First-principles data

[PBEsol on HSE06 geometries] 3C-SiC (space group F-43m), vacancy of Si, 3C polytype, charge -1, spin 3/2, about Td symmetry, nucleus: C with 4 Si at 1.88 to 1.91 Å, 2.96 Å from the atom with the most spin, mean of 12 alike: ¹³C isotropic hyperfine parameter a_iso = 4.46 MHz, axial component b of the carbon-13 hyperfine tensor (A∥ = a + 2b) = 1.33 MHz, Voronoi spin population of the atom = 0.036 electrons